Simulation summary

hafnium oxide (HfO2) (P4_2/nmc, No. 137), point defect Mg_Hf | r2SCAN | Mg displacement from the ideal lattice site, charge state 0: 0.18 Å